Calculated properties

Crystal  Space group  Case  Theory  Mean outward shift of the defect site's first shell of neighbours [Å]  Largest shift of a host atom [Å]
RhPt  R-3m  neutral Pt vacancy, 32-atom cell  DFT (r2SCAN)  -0.059  0.093